According to transition-state theory on HSE06-D3(BJ)//r2SCAN+rVV10, the reaction Ru(tmm)(CO)3 → Ru(tmm)(CO)2* + CO (Ru(tmm)(CO)3 = tricarbonyl(trimethylenemethane)ruthenium) at a full inhibitor layer of CF3COOH (bound by CF3COOH + OH* → C2O2F3* + H2O; 3.4 per nm²) on amorphous SiO2 with 4.1 OH per nm² (1.45 nm² cell, gas at 10 Pa) (remark: not checked against measurements; an unconfirmed saddle; one patch of a glass that a learned potential made; the slab has a lower form; with estimated vibrations) has a log10 of the rate constant from the adsorbed state in s⁻¹ at 250 °C of -9.9.